[r2SCAN+rVV10] ordered Hg0.5Cd0.5Se [I-42d, no. 122]: E above hull = 17 meV/atom, atomisation energy per atom = 2.34 eV atom⁻¹, density ρ = 6.82 g cm⁻³, formation energy with SOC = -0.478 eV atom⁻¹
[r2SCAN meta-GGA] Nb4MnRu5 [C2/m], 99Ru Mössbauer spectrum: ⟨δ⟩ relative to Ru metal = 0.00 mm/s
[r2SCAN meta-GGA] TaFe4Ag [F-43m]: 5d orbital population per Ta atom (occupied states) = 4.2, E_F-referenced center of mass of the occupied Ta 5d partial DOS = -2.51 eV, 3d orbital population per Fe atom (occupied states) = 6.8, E_F-referenced center of mass of the occupied Fe 3d partial DOS = -2.57 eV, 4d orbital population per Ag atom (occupied states) = 9.7, E_F-referenced center of mass of the occupied Ag 4d partial DOS = -5.45 eV
[r2SCAN meta-GGA] ZrPd7Ga2 [I4/mmm]: 4p orbital population per Ga atom (occupied states) = 2.1, E_F-referenced center of mass of the occupied Ga 4p partial DOS = -3.61 eV
[r2SCAN+U] V2SiO4 [Fd-3m, no. 227]: EFG V_zz (V) = 1.21 ×10²¹ V/m², EFG asymmetry parameter η at the V site = 0.03, unsigned quadrupole coupling constant (QCC) of V = 1.52 MHz, max. NQR freq. (V) = 0.326 MHz, EFG V_zz (Si) = 0.21 ×10²¹ V/m², EFG asymmetry parameter η at the Si site = 0.36
[r2SCAN meta-GGA] Ba5Zn2 [C2/c, no. 15]: ⟨V_Bader⟩(Ba) = 44.1 Å³, ⟨V_Bader⟩(Zn) = 54.9 Å³
[r2SCAN+rVV10 shifted to the HSE06 gap] RbPb3Br7 [C2/m, no. 12]: n_∞ = 2.20, high-frequency relative permittivity = 4.83, real part of the complex refractive index at 589 nm = 2.32, optical birefringence (λ → ∞) = 0.131, optical birefringence at 589 nm = 0.174, reciprocal dispersive power = 13
[r2SCAN meta-GGA] Cu3Mn3S8 [R-3m, no. 166]: avg. Bader charge (Cu) = 0.68 e, avg. Bader charge (Mn) = 1.34 e, avg. Bader charge (S) = -0.76 e